Computed values

Within r²SCAN, CaMg4Ir in #63 is found to have an intermediate-to-maximum principal plasma frequency ratio of 0.91, an integrated solar absorptance A_sol of an optically flat surface of 26 %, a daylight transmittance at a film thickness of 10 nm of 35 %, a −Re(ε)/Im(ε) at a wavelength of 633 nm of 1.24, a reflectance at 633 nm of 74 % and a reflectance difference between polarizations at 633 nm of 2 points. FePd8 in #139 was studied in r²SCAN, where its intermediate-to-maximum principal plasma frequency ratio equals 1, its integrated solar absorptance A_sol of an optically flat surface equals 27 %, its daylight transmittance at a film thickness of 10 nm equals 20 %, its −Re(ε)/Im(ε) at a wavelength of 250 nm equals 0.58, its reflectance at 250 nm equals 48 % and its reflectance difference between polarizations at 250 nm equals 0 points. TbCuAl in #189 was studied in r²SCAN, where its intermediate-to-maximum principal plasma frequency ratio equals 0.75, its integrated solar absorptance A_sol of an optically flat surface equals 43 %, its daylight transmittance at a film thickness of 200 nm equals 0.00 %, its −Re(ε)/Im(ε) at a wavelength of 555 nm equals 0.03, its reflectance at 555 nm equals 53 % and its reflectance difference between polarizations at 555 nm equals 1 points. BaAlGeF in P4/nmm was studied in r2SCAN+rVV10 (remark: only rough, in a semimetal), where its intermediate-to-maximum principal plasma frequency ratio equals 1. La3Pd4Zn7 in C2/m was studied in r²SCAN, where its intermediate-to-maximum principal plasma frequency ratio equals 0.76, its integrated solar absorptance A_sol of an optically flat surface equals 35 %, its daylight transmittance at a film thickness of 200 nm equals 0.00 %, its −Re(ε)/Im(ε) at a wavelength of 555 nm equals 0.53, its reflectance at 555 nm equals 60 % and its reflectance difference between polarizations at 555 nm equals 5 points. Mg2Pd5Te in #55 was studied in r²SCAN, where its intermediate-to-maximum principal plasma frequency ratio equals 1, its integrated solar absorptance A_sol of an optically flat surface equals 39 %, its daylight transmittance at a film thickness of 10 nm equals 25 %, its −Re(ε)/Im(ε) at a wavelength of 633 nm equals 0.26, its reflectance at 633 nm equals 60 % and its reflectance difference between polarizations at 633 nm equals 8 points. Zr3O in #155 was studied in r²SCAN, where its intermediate-to-maximum principal plasma frequency ratio equals 0.63, its integrated solar absorptance A_sol of an optically flat surface equals 45 %, its daylight transmittance at a film thickness of 10 nm equals 22 %, its −Re(ε)/Im(ε) at a wavelength of 633 nm equals 0.00, its reflectance at 633 nm equals 53 % and its reflectance difference between polarizations at 633 nm equals 8 points. Within r²SCAN, Ti6CSe2 in #189 is found to have an intermediate-to-maximum principal plasma frequency ratio of 0.86, an integrated solar absorptance A_sol of an optically flat surface of 41 %, a daylight transmittance at a film thickness of 200 nm of 0.00 %, a −Re(ε)/Im(ε) at a wavelength of 555 nm of 0.13, a reflectance at 555 nm of 58 % and a reflectance difference between polarizations at 555 nm of 1 points. Ta4MoFe in #123 was studied in r²SCAN, where its intermediate-to-maximum principal plasma frequency ratio equals 1, its integrated solar absorptance A_sol of an optically flat surface equals 37 %, its daylight transmittance at a film thickness of 10 nm equals 18 %, its −Re(ε)/Im(ε) at a wavelength of 633 nm equals 0.12, its reflectance at 633 nm equals 61 % and its reflectance difference between polarizations at 633 nm equals 3 points. Within r²SCAN, CaCu2In in #51 is found to have an intermediate-to-maximum principal plasma frequency ratio of 0.77, an integrated solar absorptance A_sol of an optically flat surface of 29 %, a daylight transmittance at a film thickness of 200 nm of 0.00 %, a −Re(ε)/Im(ε) at a wavelength of 555 nm of 0.83, a reflectance at 555 nm of 65 % and a reflectance difference between polarizations at 555 nm of 13 points. Within r2SCAN+rVV10, Ga4BiSb3 in #215 (remark: only rough, in a semimetal) is found to have an intermediate-to-maximum principal plasma frequency ratio of 1. Co5Al4Si in #123 was studied in r²SCAN, where its intermediate-to-maximum principal plasma frequency ratio equals 1, its integrated solar absorptance A_sol of an optically flat surface equals 49 %, its daylight transmittance at a film thickness of 10 nm equals 34 %, its −Re(ε)/Im(ε) at a wavelength of 633 nm equals 0.00, its reflectance at 633 nm equals 44 % and its reflectance difference between polarizations at 633 nm equals 1 points. Within r²SCAN, Li2Pr2Cu15 in #166 is found to have an intermediate-to-maximum principal plasma frequency ratio of 0.69, an integrated solar absorptance A_sol of an optically flat surface of 27 %, a daylight transmittance at a film thickness of 200 nm of 0.00 %, a −Re(ε)/Im(ε) at a wavelength of 555 nm of 0.71, a reflectance at 555 nm of 62 % and a reflectance difference between polarizations at 555 nm of 12 points. Within r²SCAN, TaSb2 (tantalum diantimonide) in #12 is found to have an intermediate-to-maximum principal plasma frequency ratio of 0.99, an integrated solar absorptance A_sol of an optically flat surface of 51 %, a daylight transmittance at a film thickness of 10 nm of 20 %, a −Re(ε)/Im(ε) at a wavelength of 633 nm of 0.00, a reflectance at 633 nm of 49 % and a reflectance difference between polarizations at 633 nm of 8 points. Within r2SCAN+rVV10, zincblende mercury(II) selenide in #216 (remark: only rough, in a semimetal) is found to have an intermediate-to-maximum principal plasma frequency ratio of 1. Within r²SCAN, MgZrBi in #129 is found to have an intermediate-to-maximum principal plasma frequency ratio of 1, an integrated solar absorptance A_sol of an optically flat surface of 49 %, a daylight transmittance at a film thickness of 200 nm of 0.00 %, a −Re(ε)/Im(ε) at a wavelength of 555 nm of 0.00, a reflectance at 555 nm of 53 % and a reflectance difference between polarizations at 555 nm of 11 points. Within r²SCAN, TiTe5 in #63 is found to have an intermediate-to-maximum principal plasma frequency ratio of 0.97, an integrated solar absorptance A_sol of an optically flat surface of 49 %, a daylight transmittance at a film thickness of 10 nm of 31 %, a −Re(ε)/Im(ε) at a wavelength of 633 nm of 0.00, a reflectance at 633 nm of 46 % and a reflectance difference between polarizations at 633 nm of 24 points. Within r²SCAN, Co2Si3 in #164 is found to have an intermediate-to-maximum principal plasma frequency ratio of 1, an integrated solar absorptance A_sol of an optically flat surface of 54 %, a daylight transmittance at a film thickness of 10 nm of 27 %, a −Re(ε)/Im(ε) at a wavelength of 633 nm of 0.00, a reflectance at 633 nm of 44 % and a reflectance difference between polarizations at 633 nm of 3 points. Within r²SCAN, B2 TiCo is found to have an intermediate-to-maximum principal plasma frequency ratio of 1, an integrated solar absorptance A_sol of an optically flat surface of 49 %, a daylight transmittance at a film thickness of 10 nm of 21 %, a −Re(ε)/Im(ε) at a wavelength of 633 nm of 0.00, a reflectance at 633 nm of 47 % and a reflectance difference between polarizations at 633 nm of 0 points. Within r²SCAN, CuMn2Te4 in #227 is found to have an intermediate-to-maximum principal plasma frequency ratio of 1, an integrated solar absorptance A_sol of an optically flat surface of 52 %, a daylight transmittance at a film thickness of 10 nm of 49 %, a −Re(ε)/Im(ε) at a wavelength of 532 nm of 0.00, a reflectance at 532 nm of 29 % and a reflectance difference between polarizations at 532 nm of 0 points. Ti2SnN in #194 was studied in r²SCAN, where its intermediate-to-maximum principal plasma frequency ratio equals 1, its integrated solar absorptance A_sol of an optically flat surface equals 42 %, its daylight transmittance at a film thickness of 10 nm equals 25 %, its −Re(ε)/Im(ε) at a wavelength of 633 nm equals 0.00, its reflectance at 633 nm equals 52 % and its reflectance difference between polarizations at 633 nm equals 2 points. Within r²SCAN, Sc6GeSe5 in C2/m is found to have an intermediate-to-maximum principal plasma frequency ratio of 0.96, an integrated solar absorptance A_sol of an optically flat surface of 53 %, a daylight transmittance at a film thickness of 10 nm of 56 %, a −Re(ε)/Im(ε) at a wavelength of 633 nm of 0.00, a reflectance at 633 nm of 19 % and a reflectance difference between polarizations at 633 nm of 1 points. 1T-palladium disulfide was studied in r²SCAN, where its intermediate-to-maximum principal plasma frequency ratio equals 1, its integrated solar absorptance A_sol of an optically flat surface equals 37 %, its daylight transmittance at a film thickness of 10 nm equals 15 %, its −Re(ε)/Im(ε) at a wavelength of 633 nm equals 0.06, its reflectance at 633 nm equals 61 % and its reflectance difference between polarizations at 633 nm equals 9 points. HoTaC2 in #166 was studied in r²SCAN, where its intermediate-to-maximum principal plasma frequency ratio equals 0.95, its integrated solar absorptance A_sol of an optically flat surface equals 49 %, its daylight transmittance at a film thickness of 10 nm equals 29 %, its −Re(ε)/Im(ε) at a wavelength of 633 nm equals 0.00, its reflectance at 633 nm equals 48 % and its reflectance difference between polarizations at 633 nm equals 3 points. Ti3Zn2Ga in Cmmm was studied in r²SCAN, where its intermediate-to-maximum principal plasma frequency ratio equals 0.92, its integrated solar absorptance A_sol of an optically flat surface equals 45 %, its daylight transmittance at a film thickness of 200 nm equals 0.00 %, its −Re(ε)/Im(ε) at a wavelength of 555 nm equals 0.02, its reflectance at 555 nm equals 52 % and its reflectance difference between polarizations at 555 nm equals 7 points. La2Pd4GaGe3 in P-4m2 was studied in r²SCAN, where its intermediate-to-maximum principal plasma frequency ratio equals 1, its integrated solar absorptance A_sol of an optically flat surface equals 39 %, its daylight transmittance at a film thickness of 10 nm equals 38 %, its −Re(ε)/Im(ε) at a wavelength of 800 nm equals 0.69, its reflectance at 800 nm equals 66 % and its reflectance difference between polarizations at 800 nm equals 10 points. Pd3B in #12 was studied in r²SCAN, where its intermediate-to-maximum principal plasma frequency ratio equals 0.91, its integrated solar absorptance A_sol of an optically flat surface equals 37 %, its daylight transmittance at a film thickness of 10 nm equals 35 %, its −Re(ε)/Im(ε) at a wavelength of 633 nm equals 0.482, its reflectance at 633 nm equals 60 % and its reflectance difference between polarizations at 633 nm equals 10 points. Pr3RuCl3 in #62 was studied in r²SCAN, where its intermediate-to-maximum principal plasma frequency ratio equals 0.43, its integrated solar absorptance A_sol of an optically flat surface equals 65 %, its daylight transmittance at a film thickness of 10 nm equals 44 %, its −Re(ε)/Im(ε) at a wavelength of 633 nm equals 0.00, its reflectance at 633 nm equals 38 % and its reflectance difference between polarizations at 633 nm equals 12 points. Within r²SCAN, BiPdS in P213 is found to have an intermediate-to-maximum principal plasma frequency ratio of 1, an integrated solar absorptance A_sol of an optically flat surface of 49 %, a daylight transmittance at a film thickness of 200 nm of 0.00 %, a −Re(ε)/Im(ε) at a wavelength of 555 nm of 0.00, a reflectance at 555 nm of 47 % and a reflectance difference between polarizations at 555 nm of 0 points. YNi4Cu8 in #139 was studied in r²SCAN, where its intermediate-to-maximum principal plasma frequency ratio equals 1, its integrated solar absorptance A_sol of an optically flat surface equals 35 %, its daylight transmittance at a film thickness of 200 nm equals 0.00 %, its −Re(ε)/Im(ε) at a wavelength of 555 nm equals 0.32, its reflectance at 555 nm equals 59 % and its reflectance difference between polarizations at 555 nm equals 0 points. Pr3GeN in Pm-3m was studied in r²SCAN, where its intermediate-to-maximum principal plasma frequency ratio equals 1, its integrated solar absorptance A_sol of an optically flat surface equals 48 %, its daylight transmittance at a film thickness of 10 nm equals 32 %, its −Re(ε)/Im(ε) at a wavelength of 633 nm equals 0.00, its reflectance at 633 nm equals 51 % and its reflectance difference between polarizations at 633 nm equals 0 points. Ti3Si4 in #63 was studied in r²SCAN, where its intermediate-to-maximum principal plasma frequency ratio equals 0.78, its integrated solar absorptance A_sol of an optically flat surface equals 44 %, its daylight transmittance at a film thickness of 10 nm equals 23 %, its −Re(ε)/Im(ε) at a wavelength of 633 nm equals 0.00, its reflectance at 633 nm equals 54 % and its reflectance difference between polarizations at 633 nm equals 5 points.